Calculated properties

NbNiSi(112) surface in Pnma, #62, without spin polarization / r2SCAN+rVV10 / surface energy γ 2.76 J m-2